Calculated properties

crystal & symmetry & system & method & remark & result \\
\hline
Sr3Ag2Cd2P4 & P-3m1, #164 & - & PET-OMat-S (machine-learned potential) & - & frequency of the lowest Γ-point optical mode (negative values denote imaginary frequencies) 44.26 cm^-1 \\
K3MgCuBiO6 & C2, #5 & - & PBEsol+SOC & - & magnetic moment per atom 0.1 μB/atom \\
Zn3In & P63/mmc & - & DFT-PBEsol & - & density of states within about 0.2 eV of the Fermi energy 0.348 states/eV per atom \\
ZnHfN2 & P3m1, #156 & - & DFT-PBEsol & - & ΔE_f -1.1 eV/atom \\
AgAlO2 & Pna21 & +3.6% shear strain between [001] and [010] & DFT (r2SCAN) & - & strain energy 1.935 meV/atom; shear stress 1.359 GPa \\
CdO & I4/m, #87 & - & DFT-PBEsol & - & frequency of the lowest Γ-point optical mode (negative values denote imaginary frequencies) 34.78 cm^-1 \\
CdZnTe2 & R3m, #160 & +4.5% [1-100]/[0001] shear strain & PBEsol+D3(BJ) & - & theoretical band gap 0.8 eV \\
Sc2TiZnN & P4/mmm, #123 & - & DFT-PBEsol & - & resistivity–mean free path product in the basal plane 23.98 10⁻¹⁶ Ω m²; bulk resistivity × MFP, c direction 14.48 10⁻¹⁶ Ω m²; ν (Hill average) 0.199; longitudinal sound velocity v_l (polycrystalline) 7.483 km s⁻¹; polycrystalline transverse sound velocity 4.587 km s⁻¹; Debye temperature from elastic constants 606.4 K \\
Cr2W & Fmmm, #69 & - & DFT (r2SCAN) & - & unit cell dimension a 4.186 Å; unit-cell parameter b 4.192 Å; unit cell dimension c 8.860 Å; calculated density 12.30 g/cm³; mean distance to the closest neighbouring atom 2.536 Å; average distance from Cr to its 8 nearest neighbors 2.550 Å \\
RbK4CuO2S & P4/mmm & - & DFT (r2SCAN) & doubtful & harmonic average of the effective mass of holes over crystal directions 3.634 m_e \\
Pb5Mg2S5Se2 & R3m, #160 & - & DFT-PBEsol & - & incompressibility 61 GPa \\
V4B2SnGe & P-6m2, #187 & - & hybrid DFT (HSE06) & - & theoretical band gap 0.0 eV \\
NaPtPS4 & I4/mcm, #140 & at p = 0.5 GPa & DFT-PBEsol & without LO-TO splitting & ω_max(Γ) 572 cm^-1 \\
Cd3Be2SeTe4 & I-4m2, #119 & - & DFT-PBEsol & without LO-TO splitting & ω_max(Γ) 452 cm^-1 \\
Mn2N & P6_3/mmc, #194 & +2.4% (0001) biaxial strain & DFT (r2SCAN) & - & density of states within about 0.2 eV of the Fermi energy 0.780 states/eV per atom; strain energy 19.05 meV/atom; mean biaxial stress (tension positive) 14.44 GPa \\
rhombohedral BaBiO3 & R-3 & +0.8% uniaxial strain along [0001] & r²SCAN+D3(BJ) & - & theoretical band gap 0.3 eV \\
SiGe & R-3m, #166 & - & Tersoff (force field) & - & cell volume per atom 21 A^3/atom \\
Ba2SrTiSn2O9 & P-3m1, #164 & - & DFT (r2SCAN) & doubtful: two programs disagree under PBEsol & total (electronic + ionic) dielectric constant 36 \\
Ti4CN & Cmmm, #65 & - & OFR2 & - & cell volume per atom 13 A^3/atom \\
Si5C3 & Amm2 & at 16 GPa & DFT-PBEsol & - & longest Si bond length in the first coordination shell 1.932 Å; (V − V_0)/V_0 -9.165 % \\
RbInO2 & R3m, #160 & - & TM & - & cell volume per atom 16 A^3/atom \\
Mg3ZnO4 & P4/nmm & -2.25% biaxial strain in the (001) plane & DFT (r2SCAN) & - & unit cell dimension a 2.916 Å; unit cell dimension c 17.16 Å; calculated density 4.602 g/cm³; mean distance to the closest neighbouring atom 2.062 Å; shortest O nearest-neighbour distance 2.062 Å; longest O bond length in the first coordination shell 2.182 Å \\
Cd2Hg4SOTe4 & C2, #5 & - & AK13 & doubtful: so small a gap may close between the k-points & theoretical band gap 0.0 eV \\
KCd2BO3BrCl & R3, #146 & - & MACE-MPA-0 (machine-learned potential) & - & ΔE_f -1.8 eV/atom \\